Calculated properties

Au2 Rb2 Se4 Zr1 (C222, #21) by r2SCAN + SOC => VB spin splitting 20 meV, VB spin-splitting coefficient α 0.37 eV Å, spin splitting of the conduction band 0.00 meV
C$_{24}$H$_{40}$O$_{2}$ (P$\bar{1}$, #2) by r2SCAN+rVV10 => hole mass 18° off the bc-plane normal 8.0 m0, hole mass along an axis tilted 21° from [011] 17 m0, hole mass along an axis tilted 20° from [110] 36 m0
Ag6 Al1 Mg1 (P$\bar{6}$m2, #187) by r2SCAN => imaginary part of the interband dielectric function at 3 eV 3.9, imaginary part of the interband dielectric function at 5 eV 3.9
Cr1 O6 V2 (P$\bar{1}$, #2) by r2SCAN+U => atomic volume 12.8 Å³/atom
B2 Ba1 Be2 O6 (C2/c, #15) by r2SCAN => energy offset between the first and second valence bands 0.00 eV
α-Sm$_{2}$S$_{3}$ by r2SCAN => density of states effective mass for electrons 0.39 m0, N$_{c}$ at 300 K 6.2e+18 cm⁻³, energy of the next conduction band above the lowest one 0.61 eV, m$_{h}$* 0.85 m0, valence band DOS mass 2.7 m0, 300 K effective density of valence-band states N$_{V}$ 1.1e+20 cm⁻³
Nb6NiPd (I4/mmm) by r2SCAN => plasma energy 4.35 eV, rms band velocity at the Fermi level 3.45 ×10⁵ m/s, ρ·λ 10.2 ×10⁻¹⁶ Ω m², ħω_p,min 3.78 eV, maximum plasma energy ħω_p 4.61 eV, ρ × λ (best axis) 9.06 ×10⁻¹⁶ Ω m²
Ca1 Ga3 La1 (Cmcm, #63) by r2SCAN => L* (CIELAB colour) 76, a* -1, b* coordinate in CIELAB colour space 2, CIE 1976 a,b chroma 3
ZrPt9Sb2 (P4/mmm) by r2SCAN => atomic volume 16.8 Å³/atom
Ga9 Pd2 Sc3 (Immm, #71) by r2SCAN => mean atoms-in-molecules (AIM) charge on Sc 1.51 e, mean atoms-in-molecules (AIM) charge on Pd -0.86 e, mean atoms-in-molecules (AIM) charge on Ga -0.31 e
In1 Pt2 Rh1 Y3 Zn2 (Amm2, #38) by r2SCAN => bulk modulus B 108 GPa
Ag1 O3 Se1 (P2$_{1}$/m, #11) by r2SCAN+rVV10 => transport spin polarization P$_{t}$ 1 %
Sr2CuAg4Al5 (Amm2) by r2SCAN => imaginary part of the interband dielectric function at 3 eV 13, imaginary part of the interband dielectric function at 5 eV 4.3
In1 Pt2 Sc2 (P4/mbm, #127) by r2SCAN => bulk modulus B 126 GPa
Cr3 N1 Rh2 (P4$_{1}$32, #213) by r2SCAN => formation enthalpy -0.23 eV per atom
Ga3 Ge2 Sr3 (Cmcm, #63) by r2SCAN => mean atoms-in-molecules (AIM) charge on Sr 1.35 e, mean atoms-in-molecules (AIM) charge on Ga -0.56 e, mean atoms-in-molecules (AIM) charge on Ge -1.17 e